Calculated properties

1. V₃MoRu in C2/m: DFT (r2SCAN) interband ε_2 at 3 eV 30, interband ε_2 at 5 eV 13